crystal  space group  functional  result
C22H26Br2N2O2  P-1, #2  r2SCAN+rVV10  unsigned quadrupole coupling constant (QCC) of N 3.63 MHz; highest nuclear quadrupole resonance frequency of nitrogen 2.81 MHz; EFG tensor eigenvalue V_zz for Br 73.3 ×10²¹ V/m²; η of the EFG at Br 0.06; unsigned quadrupole coupling constant (QCC) of Br 547 MHz; highest nuclear quadrupole resonance frequency of bromine 274 MHz
BaCa2Ag  Immm  r2SCAN  unsigned quadrupole coupling constant (QCC) of Ca 1.49 MHz; highest nuclear quadrupole resonance frequency of calcium 0.316 MHz; EFG tensor eigenvalue V_zz for Ag -2.19 ×10²¹ V/m²; η of the EFG at Ag 0.03
Ba2TiSeS3  Immm, #71  r2SCAN+rVV10  unsigned quadrupole coupling constant (QCC) of Ti 8.64 MHz; highest nuclear quadrupole resonance frequency of titanium 1.82 MHz; EFG tensor eigenvalue V_zz for Se 8.91 ×10²¹ V/m²; η of the EFG at Se 0.13
CaNiCuGa  R3m  r2SCAN  unsigned quadrupole coupling constant (QCC) of Ni 16.2 MHz; highest nuclear quadrupole resonance frequency of nickel 8.08 MHz; EFG tensor eigenvalue V_zz for Cu 6.90 ×10²¹ V/m²; η of the EFG at Cu 0.00; unsigned quadrupole coupling constant (QCC) of Cu 36.7 MHz; highest nuclear quadrupole resonance frequency of copper 18.3 MHz
SrTiNbIr2  I-4m2, #119  r2SCAN  unsigned quadrupole coupling constant (QCC) of Ti 31.5 MHz; highest nuclear quadrupole resonance frequency of titanium 6.75 MHz; EFG tensor eigenvalue V_zz for Nb 9.80 ×10²¹ V/m²; η of the EFG at Nb 0.00; unsigned quadrupole coupling constant (QCC) of Nb 75.9 MHz; highest nuclear quadrupole resonance frequency of niobium 12.6 MHz
Mg8InGa2  C2/m, #12  r2SCAN  unsigned quadrupole coupling constant (QCC) of Ga 10.8 MHz; highest nuclear quadrupole resonance frequency of gallium 5.88 MHz
La2Ti2O5S2  I4/mmm  r2SCAN  unsigned quadrupole coupling constant (QCC) of Ti 11.6 MHz; highest nuclear quadrupole resonance frequency of titanium 2.49 MHz; EFG tensor eigenvalue V_zz for S 2.55 ×10²¹ V/m²; η of the EFG at S 0.00; unsigned quadrupole coupling constant (QCC) of S 4.28 MHz; highest nuclear quadrupole resonance frequency of sulfur 2.14 MHz
BaCu2In  P6_3/mmc, #194  r2SCAN  unsigned quadrupole coupling constant (QCC) of Cu 32.5 MHz; highest nuclear quadrupole resonance frequency of copper 16.3 MHz; EFG tensor eigenvalue V_zz for In 13.1 ×10²¹ V/m²; η of the EFG at In 0.00; unsigned quadrupole coupling constant (QCC) of In 245 MHz; highest nuclear quadrupole resonance frequency of indium 40.8 MHz
ZrRuAl5  P4/mmm  r2SCAN  unsigned quadrupole coupling constant (QCC) of Ru 0.716 MHz; highest nuclear quadrupole resonance frequency of ruthenium 0.215 MHz
KZrVF7  Pnna, #52  r2SCAN+U  unsigned quadrupole coupling constant (QCC) of Zr 20.1 MHz; highest nuclear quadrupole resonance frequency of zirconium 5.41 MHz; EFG tensor eigenvalue V_zz for V -1.51 ×10²¹ V/m²; η of the EFG at V 0.24; unsigned quadrupole coupling constant (QCC) of V 1.90 MHz; highest nuclear quadrupole resonance frequency of vanadium 0.404 MHz
YAgZn  C2/m  r2SCAN  unsigned quadrupole coupling constant (QCC) of Zn 14.7 MHz; highest nuclear quadrupole resonance frequency of zinc 4.41 MHz
MgMnTeO6  P-31c  r2SCAN+U  unsigned quadrupole coupling constant (QCC) of O 6.70 MHz; highest nuclear quadrupole resonance frequency of oxygen 1.88 MHz
Y4NiSe2S  P2/m  r2SCAN  unsigned quadrupole coupling constant (QCC) of S 1.69 MHz; highest nuclear quadrupole resonance frequency of sulfur 0.929 MHz
La2Ni2In3  C2/m, #12  r2SCAN  unsigned quadrupole coupling constant (QCC) of Ni 8.75 MHz; highest nuclear quadrupole resonance frequency of nickel 5.04 MHz
K2MgSnCl6  P2_1/c, #14  r2SCAN+rVV10  unsigned quadrupole coupling constant (QCC) of Mg 0.856 MHz; highest nuclear quadrupole resonance frequency of magnesium 0.230 MHz; EFG tensor eigenvalue V_zz for Sn -0.92 ×10²¹ V/m²; η of the EFG at Sn 0.83
Ba2SrGa2O6  I4/mmm  r2SCAN  unsigned quadrupole coupling constant (QCC) of Sr 51.8 MHz; highest nuclear quadrupole resonance frequency of strontium 8.63 MHz; EFG tensor eigenvalue V_zz for Ga 0.59 ×10²¹ V/m²; η of the EFG at Ga 0.00; unsigned quadrupole coupling constant (QCC) of Ga 2.45 MHz; highest nuclear quadrupole resonance frequency of gallium 1.22 MHz
RbKCuCl4  P2_1/m, #11  r2SCAN+U+rVV10  unsigned quadrupole coupling constant (QCC) of K 1.63 MHz; highest nuclear quadrupole resonance frequency of potassium 0.862 MHz; EFG tensor eigenvalue V_zz for Cu -24.0 ×10²¹ V/m²; η of the EFG at Cu 0.17; unsigned quadrupole coupling constant (QCC) of Cu 128 MHz; highest nuclear quadrupole resonance frequency of copper 64.1 MHz
C10H8FNO2S  P-1, #2  r2SCAN+rVV10  unsigned quadrupole coupling constant (QCC) of S 4.03 MHz; highest nuclear quadrupole resonance frequency of sulfur 2.19 MHz; EFG tensor eigenvalue V_zz for F 29.2 ×10²¹ V/m²; η of the EFG at F 0.05
Ba2ScMg2Bi4  C2/m  r2SCAN+rVV10  unsigned quadrupole coupling constant (QCC) of Sc 7.27 MHz; highest nuclear quadrupole resonance frequency of scandium 1.50 MHz; EFG tensor eigenvalue V_zz for Mg 0.85 ×10²¹ V/m²; η of the EFG at Mg 0.01; unsigned quadrupole coupling constant (QCC) of Mg 4.07 MHz; highest nuclear quadrupole resonance frequency of magnesium 1.22 MHz
BaAl2GeSi  P3m1, #156  r2SCAN  unsigned quadrupole coupling constant (QCC) of Ge 1.37 MHz; highest nuclear quadrupole resonance frequency of germanium 0.228 MHz; EFG tensor eigenvalue V_zz for Si -0.80 ×10²¹ V/m²; η of the EFG at Si 0.00
C13H11Br2NO  P-1, #2  r2SCAN+rVV10  unsigned quadrupole coupling constant (QCC) of N 1.06 MHz; highest nuclear quadrupole resonance frequency of nitrogen 0.883 MHz
CsBBr4  Cmcm, #63  r2SCAN+rVV10  unsigned quadrupole coupling constant (QCC) of B 0.0078 MHz; highest nuclear quadrupole resonance frequency of boron 0.0043 MHz
BaSr3Mg2  P4/mmm  r2SCAN  unsigned quadrupole coupling constant (QCC) of Mg 1.06 MHz; highest nuclear quadrupole resonance frequency of magnesium 0.319 MHz
Sc3S2  R-3c, #167  r2SCAN  unsigned quadrupole coupling constant (QCC) of S 1.94 MHz; highest nuclear quadrupole resonance frequency of sulfur 0.970 MHz
Sr3AuIn3Ge2  P-62m, #189  r2SCAN  unsigned quadrupole coupling constant (QCC) of In 134 MHz; highest nuclear quadrupole resonance frequency of indium 22.4 MHz; EFG tensor eigenvalue V_zz for Ge -16.6 ×10²¹ V/m²; η of the EFG at Ge 0.00; unsigned quadrupole coupling constant (QCC) of Ge 78.6 MHz; highest nuclear quadrupole resonance frequency of germanium 13.1 MHz
Na2CaMg(PO4)2  P2_1/c, #14  r2SCAN  unsigned quadrupole coupling constant (QCC) of Mg 3.75 MHz; highest nuclear quadrupole resonance frequency of magnesium 1.12 MHz
HfTi2Ni  P4/mmm, #123  r2SCAN  unsigned quadrupole coupling constant (QCC) of Ti 9.72 MHz; highest nuclear quadrupole resonance frequency of titanium 2.08 MHz; EFG tensor eigenvalue V_zz for Ni -1.05 ×10²¹ V/m²; η of the EFG at Ni 0.00; unsigned quadrupole coupling constant (QCC) of Ni 4.13 MHz; highest nuclear quadrupole resonance frequency of nickel 2.06 MHz
Ba2NiAgN  P4/mmm  r2SCAN  unsigned quadrupole coupling constant (QCC) of N 1.21 MHz; highest nuclear quadrupole resonance frequency of nitrogen 0.907 MHz
Sr6Bi2NSe  P2_1/c, #14  r2SCAN+rVV10  unsigned quadrupole coupling constant (QCC) of N 0.299 MHz; highest nuclear quadrupole resonance frequency of nitrogen 0.276 MHz; EFG tensor eigenvalue V_zz for Se -2.34 ×10²¹ V/m²; η of the EFG at Se 0.98
Au2CuAl  I-4m2, #119  r2SCAN  unsigned quadrupole coupling constant (QCC) of Al 1.86 MHz; highest nuclear quadrupole resonance frequency of aluminum 0.559 MHz
BaRh6Ge3Si  P-6m2, #187  r2SCAN  unsigned quadrupole coupling constant (QCC) of Ge 39.1 MHz; highest nuclear quadrupole resonance frequency of germanium 6.51 MHz; EFG tensor eigenvalue V_zz for Si 0.69 ×10²¹ V/m²; η of the EFG at Si 0.00
Ti2CrIn  P4/mmm  r2SCAN  unsigned quadrupole coupling constant (QCC) of Cr 17.8 MHz; highest nuclear quadrupole resonance frequency of chromium 8.92 MHz; EFG tensor eigenvalue V_zz for In -4.72 ×10²¹ V/m²; η of the EFG at In 0.00; unsigned quadrupole coupling constant (QCC) of In 88.1 MHz; highest nuclear quadrupole resonance frequency of indium 14.7 MHz